[RPBE//rev-vdW-DF2] the reaction MoCl5(g) + 5/2 CH3CH(CH3)OH(g) → Mo(s) + 5/2 CH3C(CH3)O(g) + 5 HCl(g) (remark: this method missed its lab check, putting depositions too far uphill): electronic contribution to the reaction energy = 1.96 eV, reaction Gibbs energy at 200 °C with all gaseous species at partial pressures of 1 bar = -1.40 eV, reaction Gibbs energy at 300 °C with all gaseous species at partial pressures of 1 bar = -1.98 eV, reaction Gibbs energy at 400 °C with all gaseous species at partial pressures of 1 bar = -2.55 eV
[rev-vdW-DF2] reaction Ru(PF3)5(g) + 15/2 H2(g) + 5 NH3(g) → Ru(s) + 5/2 N2(g) + 5 PH3(g) + 15 HF(g) (remark: this method missed its lab check, putting depositions too far uphill): electronic contribution to the reaction energy = 13.52 eV, reaction Gibbs energy at 200 °C with all gaseous species at partial pressures of 1 bar = 5.82 eV, reaction Gibbs energy at 300 °C with all gaseous species at partial pressures of 1 bar = 4.34 eV, reaction Gibbs energy at 400 °C with all gaseous species at partial pressures of 1 bar = 2.87 eV
[rev-vdW-DF2] reaction Rh(hfac)(CO)2(g) + 3 HCOOH(g) → Rh(s) + 10 CO(g) + 1/2 H2(g) + 6 HF(g), hfac: hexafluoroacetylacetonate (remark: this method missed its lab check, putting depositions too far uphill): electronic contribution to the reaction energy = 7.52 eV, reaction Gibbs energy at 200 °C with all gaseous species at partial pressures of 1 bar = -2.49 eV, reaction Gibbs energy at 300 °C with all gaseous species at partial pressures of 1 bar = -4.37 eV, reaction Gibbs energy at 400 °C with all gaseous species at partial pressures of 1 bar = -6.24 eV
[RPBE//rev-vdW-DF2] conversion of IrH(CO)4(g) + 2 O2(g) into elemental Ir(s) + 4 CO2(g) + 1/2 H2(g) (remark: this method missed its lab check, putting depositions too far uphill): electronic contribution to the reaction energy = -9.64 eV, reaction Gibbs energy at 200 °C with all gaseous species at partial pressures of 1 bar = -10.06 eV, reaction Gibbs energy at 300 °C with all gaseous species at partial pressures of 1 bar = -10.16 eV, reaction Gibbs energy at 400 °C with all gaseous species at partial pressures of 1 bar = -10.27 eV